Crystal; Space group; Functional; Bulk modulus B [GPa]
Co5Ir2; C2/m; r2SCAN meta-GGA; 226